Calculated properties

Calculations on a two-dimensional structure of triclinic HgVO3 (space group P-1) (2-layer-thick film) with r2SCAN+D3(BJ) yield an orientationally averaged effective hole mass (harmonic average) of 1.107 m_e. Calculations on monoclinic Li3Al2GaS6 (space group Cm) with LDA (remark: doubtful) yield an orientationally averaged effective hole mass (harmonic average) of 0.595 m_e.